First-principles data

1. Pd₃Ni intermetallic in C2/c, (001) face, slab thickness = 6.6 Å: MACE-MPA-0 (machine-learned potential) surface formation energy 1.4 J/m²